Computed values

formula; space group; system; functional; remark; shortest distance from P to its first shell of neighbours [Å]; longest distance from P to its first shell of neighbours [Å]
Al6P3As2Sb; C2; -; DFT-PBEsol; -; 2.387; 2.415
CaMn2PAs; No. 156; at 2 GPa; DFT-PBE; doubtful; 2.296; 2.442
In5GaP6 (indium gallium phosphide); No. 6; -; DFT (LDA); -; 2.350; 2.559
beta-tetraphosphorus pentasulfide; -; -; r2SCAN+D3(BJ); -; 2.101; 2.301
copper diphosphide; No. 14; -; DFT-PBE; -; 2.208; 2.486
GaAl3B2P6; No. 8; -; DFT-PBE; -; 1.999; 2.396
BaMoP2O8; No. 12; -; DFT-PBEsol; -; 1.520; 1.562
BaEuNi4P4 (barium europium nickel phosphide); No. 12; -; DFT-PBEsol; -; 2.191; 2.282
Sc5N4P; C2/m; -; DFT-PBE; -; 2.547; 2.560
BaPSe3; No. 14; -; DFT-PBE; -; 2.202; 2.273
LiPSe2; No. 9; -; DFT-PBE; -; 2.239; 2.373
Na4AuCuP2; C2/m; -; DFT-PBE; -; 2.253; 2.413
Cd2Zr2P3Cl3; No. 12; -; PBE+D3(BJ); -; 2.488; 2.692
sidorenkite (Na3MnCPO7); -; -; DFT-PBEsol; -; 1.547; 1.562
InAlPAs; No. 6; -; DFT-r2SCAN; -; 2.375; 2.575